Computed values

| Crystal | Symmetry | Theory | Density of states N(E) averaged over approximately EF ± 0.2 eV [states/eV per atom] |
|---|---|---|---|
| TaMo8 | I4/mmm | r2SCAN+D3(BJ)-ATM | 0.482 |